When ordered Bi₂Te₀.₅Se₁.₅S (space group Cm, No. 8) is calculated with HSE06+D3, the calculated electronic band gap is 0.8 eV.